* As₃₀Ge₁₈Te₅₂ glass: r2SCAN+rVV10 (remark: a learned potential made the glass) mass per unit volume 5.245 g cm⁻³, Young's modulus 20.3 GPa, mean coordination 2.68, average bond length 2.614 Å, energy of formation 0.0809 eV/atom
* Sb₂₈Se₅₈Si₁₄ glass: r2SCAN+rVV10 (remark: a learned potential made the glass) mass per unit volume 4.512 g cm⁻³, Young's modulus 17.9 GPa, mean coordination 2.59, average bond length 2.513 Å, energy of formation -0.257 eV/atom
* Si₀.₆₉Y₀.₁₇La₀.₁₄OxNy glass (N/(N+O) = 0.45): r²SCAN (remark: a learned potential made the glass) static relative permittivity 11.9
* Zn₀.₆₅W₀.₂Ga₀.₁₅O₁.₄₇₅ glass: r2SCAN+rVV10 (remark: a learned potential made the glass) mass per unit volume 5.812 g cm⁻³, Young's modulus 69.5 GPa, mean number of nearest neighbours around a cation 4.42, average bond length 1.935 Å, energy of formation -1.84 eV/atom
* amorphous Zn50Ge22W17Si11 oxide: r2SCAN with HSE06's shift (remark: a learned potential made the glass) computed Tauc gap energy ET 4.14 eV, refractive index at a wavelength of 633 nm 1.890
* amorphous Ge35Sb32Te33: r2SCAN+rVV10 (remark: a learned potential made the glass) mass per unit volume 5.733 g cm⁻³, Young's modulus 31.8 GPa, mean coordination 3.12, average bond length 2.733 Å, energy of formation 0.0924 eV/atom
* C₀.₉₃Si₀.₀₇ glass (density 3.223 g/cm³): r2SCAN+rVV10 (remark: a learned potential made the glass) Young's modulus 661 GPa, mean coordination 3.84, average bond length 1.587 Å, energy of formation 0.607 eV/atom, pressure P 11 GPa
* Ga₁₂Ge₂₀S₃₈Te₃₀ glass: r2SCAN with HSE06's shift (remark: a learned potential made the glass) refractive index at a wavelength of 1550 nm 2.921